Formula & Symmetry & Method & First-neighbor distance r(W–Se) [Å] & First-neighbor distance r(Cu–Se) [Å] & First-neighbor distance r(Mn–Se) [Å] \\
\hline
Cu$_{6}$MnWSe$_{8}$ & P-4m2 & r2SCAN & 2.40 & 2.41 & 2.42 \\